rhombohedral Ca3YAl8 [R3m, no. 160]; r2SCAN meta-GGA; calculated band gap Eg: 0.0 eV
monoclinic NaLi5Br6 [C2/m, no. 12]; r2SCAN meta-GGA; calculated band gap Eg: 5.6 eV